Computed values

1. tetragonal Ba2MgAg7 in #115: r²SCAN unscreened Drude ħω_p 4.40 eV, minimum principal-axis bare plasma energy ħω_p,min 3.96 eV, first (lowest) plasmon energy 7.71 eV, −ε_1/ε_2 at 633 nm 1.0, solar absorptance of an opaque sample 30 %, visible light transmittance of a 10 nm film 37 %
2. hexagonal Ni2Ge in #194: r²SCAN unscreened Drude ħω_p 5.40 eV, minimum principal-axis bare plasma energy ħω_p,min 4.33 eV, first (lowest) plasmon energy 19.93 eV, −ε_1/ε_2 at 633 nm 0.08, solar absorptance of an opaque sample 43 %, visible light transmittance of a 10 nm film 34 %
3. tetragonal Fe6Ge2N in #123: r²SCAN unscreened Drude ħω_p 2.69 eV, minimum principal-axis bare plasma energy ħω_p,min 2.23 eV, first (lowest) plasmon energy 17.79 eV, −ε_1/ε_2 at 633 nm 0.07, solar absorptance of an opaque sample 42 %, visible light transmittance of a 10 nm film 22 %
4. tetragonal Y2NiGa10 in #139: r²SCAN unscreened Drude ħω_p 3.91 eV, minimum principal-axis bare plasma energy ħω_p,min 1.83 eV, first (lowest) plasmon energy 14.38 eV, solar absorptance of an opaque sample 36 %, visible light transmittance of a 10 nm film 12 %, hyperbolic window width 0.00 eV
5. cubic Fe2MoAl in #225: r²SCAN unscreened Drude ħω_p 4.27 eV, first (lowest) plasmon energy 20.94 eV, solar absorptance of an opaque sample 41 %, visible light transmittance of a 10 nm film 18 %, average interband ε₂ between 800 and 2500 nm 33
6. Ni3Sn-type La3Al: r²SCAN unscreened Drude ħω_p 3.49 eV, minimum principal-axis bare plasma energy ħω_p,min 2.89 eV, −ε_1/ε_2 at 633 nm 0.36, solar absorptance of an opaque sample 35 %, visible light transmittance of a 10 nm film 18 %, average interband ε₂ between 800 and 2500 nm 41
7. rhombohedral Y8P3Se4S in #166: r²SCAN unscreened Drude ħω_p 3.92 eV, minimum principal-axis bare plasma energy ħω_p,min 3.29 eV, first (lowest) plasmon energy 2.05 eV, extent of the optically clear region above the plasmon energy 0.00 eV, −ε_1/ε_2 at 633 nm 0.30, solar absorptance of an opaque sample 50 %
8. monoclinic MgIn3Ga2 in #12: r²SCAN unscreened Drude ħω_p 6.09 eV, minimum principal-axis bare plasma energy ħω_p,min 5.52 eV, first (lowest) plasmon energy 11.94 eV, −ε_1/ε_2 at 633 nm 1.2, solar absorptance of an opaque sample 16 %, visible light transmittance of a 10 nm film 11 %
9. monoclinic La2NiGe2 in #12: r²SCAN unscreened Drude ħω_p 1.52 eV, minimum principal-axis bare plasma energy ħω_p,min 1.07 eV, first (lowest) plasmon energy 13.66 eV, solar absorptance of an opaque sample 52 %, visible light transmittance of a 10 nm film 30 %, hyperbolic window width 0.00 eV
10. rhombohedral La3Ni8Ga in #160: r²SCAN unscreened Drude ħω_p 2.40 eV, minimum principal-axis bare plasma energy ħω_p,min 1.75 eV, first (lowest) plasmon energy 12.91 eV, solar absorptance of an opaque sample 42 %, visible light transmittance of a 10 nm film 19 %, hyperbolic window width 0.00 eV
11. hexagonal SnTa3S8 in #186: r²SCAN unscreened Drude ħω_p 2.20 eV, minimum principal-axis bare plasma energy ħω_p,min 0.93 eV, first (lowest) plasmon energy 20.21 eV, solar absorptance of an opaque sample 62 %, visible light transmittance of a 10 nm film 47 %, hyperbolic window width 0.07 eV
12. Nb12Pt3In in Pmmm: r²SCAN unscreened Drude ħω_p 2.46 eV, minimum principal-axis bare plasma energy ħω_p,min 2.15 eV, first (lowest) plasmon energy 16.29 eV, −ε_1/ε_2 at 633 nm 0.20, solar absorptance of an opaque sample 33 %, visible light transmittance of a 10 nm film 13 %